Computed values

| formula | symmetry | case | functional | result |
|---|---|---|---|---|
| tetragonal intermetallic ZrNi2Al5 | I4/mmm | point defect W_Zr, on 1 of 5 sublattice sites | MS0 | N(E) within ~0.4 eV of E_F 0.286 states/eV per atom |
| rhombohedral MgNi2AsO6 | R3 | point defect V_Ni^{0} (site 2 of 2), 40-atom simulation cell | MVS | N(E) within ~0.4 eV of E_F 0.151 states/eV per atom; spin polarization P close to the Fermi level 90.46 %; net μ_spin per cell 7.999 Bohr magnetons; maximum spin magnetic moment on a single atom 1.510 Bohr magnetons |
| orthorhombic potassium platinum oxide (K3Pt2O4) | Cmcm | - | GGA-PBEsol | N(E) within ~0.4 eV of E_F 0.489 states/eV per atom |
| tetragonal intermetallic CaLaBi6 | P4/mmm | point defect Si_Bi (next to 8 Bi and 4 Ca), on 1 of 24 sublattice sites | HSE12 | N(E) within ~0.4 eV of E_F 0.460 states/eV per atom |